Calculated properties

HfIr2Si2 (space group P4/nmm) by r2SCAN → σ_abs/V for a small spherical nanoparticle in water at λ = 400–700 nm 12 μm²/μm³, σ_abs/V for a small spherical nanoparticle in water at λ = 700–1350 nm 6.5 μm²/μm³
Al1 Bi1 S2 (space group P3m1) by r2SCAN+rVV10 → Im ε_inter at ħω = 3 eV 6.4, Im ε_inter at ħω = 5 eV 6.0
TaPd12Sn3 (space group P4/mmm) by r2SCAN → product of resistivity and electron mean free path along the least favourable axis 243 ×10⁻¹⁶ Ω m²
Hf2 Ir3 Si1 (space group R-3m), Ir-193 Moessbauer spectrometry by r2SCAN → Ir isomer shift relative to Ir metal 0.52 mm/s
Ag2 Au5 Zn3 (space group C2/c) by r2SCAN → Ag 4d projected DOS at the Fermi level (states/eV per Ag atom) 0.037, Au 5d projected DOS at the Fermi level (states/eV per Au atom) 0.063, Zn 3d projected DOS at the Fermi level (states/eV per Zn atom) 0.005
F1 O3 Rb1 U1 (space group P2_1/m) by r2SCAN → energy above the convex hull 0.0 meV atom⁻¹, cohesion energy 5.82 eV per atom, density ρ 6.48 g/cc, formation energy per atom including spin-orbit coupling -3.239 eV per atom
Ga2 N2 Nb3 Ti1 (space group P3m1) by r2SCAN → plasma energy ħω_p 3.29 eV, Fermi velocity vF (rms) 4.02 ×10⁵ m/s, ρλ 19.4 ×10⁻¹⁶ Ω m², smallest principal plasma frequency 1.38 eV, plasma frequency along the direction where it is highest 3.90 eV, ρλ product along the best axis 13.9 ×10⁻¹⁶ Ω m²
Sr2CaNpO6 (space group P21/c) by r2SCAN → K/G 2.10, longitudinal elastic wave velocity (vl) 5.47 km/s, S-wave velocity VS 2.95 km/s, average elastic wave velocity vm 3.30 km/s, characteristic Debye temperature Θ 397 K, lower limit of lattice thermal conductivity 1.0 W/mK
Mn5 Sn1 (space group Cmmm) by r2SCAN → volume scaling exponent of the magnetic moment 0.57, bulk modulus B 76.9 GPa
Be1 Cl4 Rb1 Tl1 (space group P2_1/m) by r2SCAN+rVV10 → n(Rb 4p) per atom summed over filled states 6.0, Rb 4p-band center vs. VBM (occupied states) -8.56 eV, n(Tl 6s) per atom summed over filled states 1.9, Tl 6s-band center vs. VBM (occupied states) -2.54 eV, n(Tl 6p) per atom summed over filled states 0.7, n(Cl 3p) per atom summed over filled states 5.5
CaPt4Bi12 (space group Im-3) by r2SCAN+rVV10 → C11 118 GPa, C12 55.7 GPa, C44 12.3 GPa
KSi2O3N (space group P6322) by r2SCAN → EFG tensor eigenvalue Vzz for O 8.73 ×10²¹ V/m², EFG asymmetry (O) 0.36, modulus of the oxygen nuclear quadrupole coupling e²Qq/h 5.40 MHz, maximum oxygen nuclear quadrupole resonance (NQR) frequency 1.58 MHz, EFG tensor eigenvalue Vzz for N 3.45 ×10²¹ V/m², EFG asymmetry (N) 0.00
ordered Cs0.5K0.5TlI2 (space group P2/m) by r2SCAN+rVV10 shifted to the HSE06 gap → long-wavelength limit of the optical refractive index n∞ 1.99, optical permittivity ε_opt 3.96, index of refraction at 589 nm 2.08, long-wavelength Δn 0.021, Δn at 589 nm 0.028, Vd 16
Ba1 Ge1 Mg1 S4 (space group P2_1/m) by r2SCAN+rVV10 → effective mass of electrons 0.82 m_e
PrCoC2 (space group Cc) by r2SCAN → C44 71.5 GPa, C55 69.9 GPa, C66 91.3 GPa, C15 0.4 GPa, C25 2.1 GPa, C35 0.9 GPa
Ni1 Ru6 V5 (space group Immm) by r2SCAN+SOC → orbital magnetic moment of nickel with spins along the b axis 0.052 Bohr magnetons, μ_orb of Ni (spins ∥ c) 0.043 Bohr magnetons
C2 K1 O6 Yb1 (space group C2/c) by r2SCAN → n(C 2p) per atom summed over filled states 1.4, C 2p-band center vs. VBM (occupied states) -6.15 eV, n(O 2p) per atom summed over filled states 4.8, O 2p-band center vs. VBM (occupied states) -3.32 eV
Ga2 Te1 Y5 (space group I4/mcm) by r2SCAN → n(Te 5s) per atom summed over filled states 1.6, Te 5s-band center vs. EF (occupied states) -12.61 eV, n(Te 5p) per atom summed over filled states 4.4, Te 5p-band center vs. EF (occupied states) -4.49 eV
Ba4PtAs (space group I4/mcm) by r2SCAN → volume per atom 39.8 Å³ per atom
Cr2 Hf1 S6 Sc1 (space group R3) by r2SCAN → volume per atom 19.5 Å³ per atom
Ce2 Cu1 Li1 O2 Te2 (space group P-4m2) by r2SCAN → n(Ce 5d) per atom summed over filled states 1.3, Ce 5d-band center vs. VBM (occupied states) -4.77 eV, n(Ce 4f) per atom summed over filled states 1.2, Ce 4f-band center vs. VBM (occupied states) -0.44 eV, n(Cu 3d) per atom summed over filled states 9.9, Cu 3d-band center vs. VBM (occupied states) -2.74 eV
F8 Ga1 Li2 Mo1 (space group Cmmm) by r2SCAN+U → saturation magnetic polarisation Js 0.26 T
F6 Mn1 Zn1 (space group R-3) by r2SCAN+U → bulk elastic modulus 36 GPa
Ga1 La1 Zn2 (space group Amm2) by r2SCAN → Im ε_inter at ħω = 0.5 eV 44, Im ε_inter at ħω = 0.75 eV 56, Im ε_inter at ħω = 1 eV 50, Im ε_inter at ħω = 1.25 eV 37, Im ε_inter at ħω = 1.5 eV 35, Im ε_inter at ħω = 2 eV 33
ordered SrCu2Ge1.5Si0.5 (space group P-4m2) by r2SCAN → average net Bader charge per Sr atom 1.37 e, average net Bader charge per Cu atom -0.27 e, average net Bader charge per Ge atom -0.48 e, average net Bader charge per Si atom -0.23 e
Cr1 Mg1 O5 P1 (space group C2/c) by r2SCAN+U shifted to the HSE06 gap → index of refraction for 589 nm light polarized perpendicular to the bc-plane 1.71, index of refraction for b-polarized light (589 nm) 1.75, nc(589 nm) 1.86
As1 Bi1 Hf1 Zr1 (space group P-6m2) by r2SCAN → modulus of the zirconium nuclear quadrupole coupling e²Qq/h 8.23 MHz, maximum zirconium nuclear quadrupole resonance (NQR) frequency 2.47 MHz, EFG tensor eigenvalue Vzz for As 0.82 ×10²¹ V/m², EFG asymmetry (As) 0.00, modulus of the arsenic nuclear quadrupole coupling e²Qq/h 6.15 MHz, maximum arsenic nuclear quadrupole resonance (NQR) frequency 3.07 MHz
Al4 Ru1 (space group Cm) by r2SCAN → DOS at the Fermi level 0.33 per eV per atom
Al5 Au5 La2 (space group Pmmm) by r2SCAN → n(La 5d) per atom summed over filled states 2.2, La 5d-band center vs. EF (occupied states) -2.63 eV, n(La 4f) per atom summed over filled states 0.2, La 4f-band center vs. EF (occupied states) -2.19 eV, n(Au 5d) per atom summed over filled states 9.6, Au 5d-band center vs. EF (occupied states) -5.47 eV
Ca1 In5 Sc4 (space group P4/mmm) by r2SCAN → n(Sc 3d) per atom summed over filled states 1.9, Sc 3d-band center vs. EF (occupied states) -1.69 eV, n(In 5s) per atom summed over filled states 1.3, In 5s-band center vs. EF (occupied states) -5.95 eV, n(In 5p) per atom summed over filled states 2.5, In 5p-band center vs. EF (occupied states) -2.52 eV
Ca1 Hg1 O8 S2 (space group P-3m1) by r2SCAN+SOC → hole-band spin splitting 0.00 meV, valence-band linear Rashba/Dresselhaus spin-splitting coefficient 0.00 eV Å, spin splitting ΔCB 0.00 meV, SOC-induced spin-splitting parameter α (conduction band) 0.00 eV Å
Sn3O4 (space group P42/mbc) by r2SCAN → average net Bader charge per Sn atom 1.77 e, average net Bader charge per O atom -1.33 e